[r2SCAN+rVV10] GePH(112̄0) in R3m: surface energy = 0.80 J/m2
[r2SCAN+rVV10] Ag₃SnGe₃SiP₆(130) in Cm (remark: may be polar): surface energy = 1.03 J/m2
[DFT-r2SCAN] LiBiSe2 in Fd-3m, (110) surface: surface energy = 0.41 J/m2
[DFT-r2SCAN] Th3P4-type La₃Se₄(100): surface energy = 0.63 J/m2
[DFT-r2SCAN] Cu₂HgTiSe₄(001) in P4̄2m (remark: may be polar): surface energy = 0.51 J/m2
[DFT-r2SCAN] LuTaB₄(0001) in P6/mmm: surface energy = 3.20 J/m2
[r2SCAN+D4] selenium dichloride (SeCl₂) in P2₁2₁2₁, (103) surface plane: surface energy = 0.12 J/m2
[DFT-r2SCAN] TiZnSb₂(213) in I4̄2d (remark: may be polar): surface energy = 0.21 J/m2
[DFT-r2SCAN] LiMgGa(100) in Pnma: surface energy = 0.74 J/m2
[DFT-PBEsol] BaPdS(110) in P2₁3: surface energy = 0.54 J/m2
[DFT-r2SCAN] TbScSe₂(101) in C2/m: surface energy = 0.56 J/m2
[DFT-r2SCAN] Cs₂MgSnCl₆(210) in Fm3̄m (remark: perhaps lowered by a distortion): surface energy = 0.23 J/m2